Calculated properties

We ran r²SCAN on Cu2B2Se3S (C2) and found that its magnetic moment is 0.00 μ_B/atom.
We ran r²SCAN on Ta2PtBe2 (P4/mbm, no. 127) and found that its magnetic moment is 0.00 μ_B/atom.